DFT results

Q: What does DFT (r2SCAN) give for a Zn atom (bonded to 4 O at 1.93 to 2.08 Å) in low-density amorphous InGaZnO₄ (5.53 g/cm³) (defect-free, quenched sample 6) (remark: such values missed their lab check; a learned potential made the glass; the sign means little, as η is near 1)?
A: The nuclear quadrupole coupling constant C_Q of ⁶⁷Zn is 21.1 MHz and the electric-field-gradient (EFG) asymmetry η is 0.97.